Task: estimate the AM05 result for Sn substituting for Zr (site 1 of 2) in Nb2Zr3HfN6 [P-6m2, hexagonal] (16.7% Sn).
Answer: electronic density of states near the Fermi level (within about 0.4 eV) 0.328 states/eV per atom

Q: What does r2SCAN give for WRuO5 [Amm2, orthorhombic]?
A: The electronic density of states near the Fermi level (within about 0.4 eV) is 0.244 states/eV per atom.

Q: What does PBEsol give for RuPd3 [Imm2, orthorhombic]?
A: The electronic density of states near the Fermi level (within about 0.4 eV) is 1.513 states/eV per atom, the ħω_p (directional average) is 4.368 eV, the direction-averaged ρλ is 7.980 10⁻¹⁶ Ω m² and the alloy formation energy referenced to the P63/mmc phases of ruthenium and palladium is 141.0 meV/atom.

Task: estimate the r2SCAN+rVV10 result for PtVS4 [P-3m1, trigonal].
Answer: electronic density of states near the Fermi level (within about 0.4 eV) 0.394 states/eV per atom, DOS spin polarization near EF 78.32 % and largest local spin magnetic moment μ_spin 1.299 Bohr magnetons

Task: estimate the PBEsol result for ZrHfCSi [Pmc2_1, orthorhombic].
Answer: electronic density of states near the Fermi level (within about 0.4 eV) 0.287 states/eV per atom

Task: estimate the rev-vdW-DF2 result for Mo2ZrS6 [Cm, monoclinic].
Answer: electronic density of states near the Fermi level (within about 0.4 eV) 0.504 states/eV per atom

Q: What does r2SCAN give for PbAg [Pm-3m, cubic]?
A: The electronic density of states near the Fermi level (within about 0.4 eV) is 0.323 states/eV per atom and the alloy formation energy referenced to the Im-3m phases of lead and silver is 87.98 meV/atom.

Q: What does r2SCAN give for O substituting for N (site 8 of 8) in Mo3WN4 [P3m1, trigonal] (4.17% O)?
A: The electronic density of states near the Fermi level (within about 0.4 eV) is 0.403 states/eV per atom.

Task: estimate the r2SCAN result for Ga4YLi [P-6m2, hexagonal].
Answer: electronic density of states near the Fermi level (within about 0.4 eV) 0.097 states/eV per atom

Task: estimate the PBE+D3(BJ) result for Br substituting for Se (site 4 of 4) in Pt3S2Se4 [P3m1, trigonal] (3.57% Br).
Answer: electronic density of states near the Fermi level (within about 0.4 eV) 0.246 states/eV per atom

Task: estimate the PBE result for a neutral vacant N site (site 3 of 3) in AlGa3N3As [P3m1, trigonal] (32-atom cell).
Answer: electronic density of states near the Fermi level (within about 0.4 eV) 0.194 states/eV per atom

Q: What does PW91 give for IrCoCu2Al4 [Cmm2]?
A: The electronic density of states near the Fermi level (within about 0.4 eV) is 0.104 states/eV per atom.

Task: estimate the PBE result for WSiC2 [R3m, rhombohedral].
Answer: electronic density of states near the Fermi level (within about 0.4 eV) 0.398 states/eV per atom

Q: What does PBE give for Cu substituting for Fe in Co3FeB2 [Fmm2, orthorhombic] (1 in 6)?
A: The electronic density of states near the Fermi level (within about 0.4 eV) is 0.893 states/eV per atom, the DOS spin polarization near EF is -44.91 %, the net spin magnetisation per cell is 29.38 Bohr magnetons and the largest local spin magnetic moment μ_spin is 2.155 Bohr magnetons.

Task: estimate the PBE result for ScCsBr3 [Pm-3m, cubic].
Answer: electronic density of states near the Fermi level (within about 0.4 eV) 0.619 states/eV per atom, G_VRH 15.42 GPa, isotropic Young's modulus in the Voigt–Reuss–Hill (VRH) scheme 38.89 GPa, single-crystal elastic constant C11 53.52 GPa, single-crystal elastic constant C12 13.91 GPa and single-crystal elastic constant C44 13.03 GPa

Task: estimate the PBEsol result for Zr substituting for Nb in Mo3NbN4 [P-6m2, hexagonal] (1 in 4).
Answer: electronic density of states near the Fermi level (within about 0.4 eV) 0.343 states/eV per atom

Q: What does PBEsol give for Mg substituting for Ag (site 3 of 3) in Ag3Sb [Pmm2, orthorhombic] (1 in 24)?
A: The electronic density of states near the Fermi level (within about 0.4 eV) is 0.258 states/eV per atom.

Task: estimate the vdW-DF result for BaCaSi4 [P2/m].
Answer: electronic density of states near the Fermi level (within about 0.4 eV) 0.207 states/eV per atom

Q: What does PBEsol give for Ni substituting for Co (site 3 of 3) in Co5Fe [P-6m2, hexagonal] (2.22% Ni)?
A: The electronic density of states near the Fermi level (within about 0.4 eV) is 1.195 states/eV per atom, the DOS spin polarization near EF is -27.98 %, the net spin magnetisation per cell is 89.91 Bohr magnetons and the largest local spin magnetic moment μ_spin is 2.145 Bohr magnetons.

Task: estimate the PBE result for Ni4LuP2 [P4_2/mnm, tetragonal].
Answer: electronic density of states near the Fermi level (within about 0.4 eV) 0.678 states/eV per atom

Q: What does LDA give for BiGa4Sb3 [I4mm, tetragonal]?
A: The electronic density of states near the Fermi level (within about 0.4 eV) is 0.323 states/eV per atom and the formation energy referenced to the P4/nmm phases of GaBi and GaSb is 1.922 meV/atom.

Task: estimate the PBEsol result for Nb2CN [Pm, monoclinic].
Answer: electronic density of states near the Fermi level (within about 0.4 eV) 0.419 states/eV per atom

Q: What does LDA give for Pb substituting for Ti (site 3 of 3) in HfTi5N6 [P2/m] (20% Pb)?
A: The electronic density of states near the Fermi level (within about 0.4 eV) is 0.345 states/eV per atom.

Q: What does r2SCAN+rVV10 give for Ge2BiGaTe5 [P3m1, trigonal]?
A: The electronic density of states near the Fermi level (within about 0.4 eV) is 0.311 states/eV per atom.

Task: estimate the WC result for neutral Hf on the Nb site (site 2 of 2) in Nb4ZrHf3N8 [P-6m2, hexagonal] (32-atom cell).
Answer: electronic density of states near the Fermi level (within about 0.4 eV) 0.357 states/eV per atom

Task: estimate the LDA result for Sb substituting for Si (next to 4 Sn) in Sn2GeSi [P3m1] (1 in 8).
Answer: electronic density of states near the Fermi level (within about 0.4 eV) 0.180 states/eV per atom

Q: What does PBEsol give for Pb substituting for Ti in ZrTiCN [P4/mmm, tetragonal] (1 in 8)?
A: The electronic density of states near the Fermi level (within about 0.4 eV) is 0.324 states/eV per atom.

Task: estimate the PBEsol+D3 result for Ag substituting for Cu (3-fold site) in covellite copper(II) sulphide [P6_3/mmc, hexagonal] (16.7% Ag).
Answer: electronic density of states near the Fermi level (within about 0.4 eV) 0.321 states/eV per atom

Q: What does r2SCAN give for C substituting for B in AlB2-type hafnium diboride [P6/mmm, hexagonal] (1 in 16)?
A: The electronic density of states near the Fermi level (within about 0.4 eV) is 0.134 states/eV per atom.

Task: estimate the optB88-vdW result for Co substituting for Sc in ScLi5N2Te [P4/mmm, tetragonal] (1 in 4).
Answer: electronic density of states near the Fermi level (within about 0.4 eV) 0.150 states/eV per atom, DOS spin polarization near EF -17.95 %, net spin magnetisation per cell 3.699 Bohr magnetons and largest local spin magnetic moment μ_spin 2.109 Bohr magnetons

Q: What does PBE+D3(BJ) give for Nb substituting for Ti in SnTiS4 [P2/m, monoclinic] (1 in 4)?
A: The electronic density of states near the Fermi level (within about 0.4 eV) is 0.211 states/eV per atom.

Task: estimate the PBE result for neutral Hf on the W site in WHfO4 [P4/mmm, tetragonal] (24-atom cell).
Answer: electronic density of states near the Fermi level (within about 0.4 eV) 0.501 states/eV per atom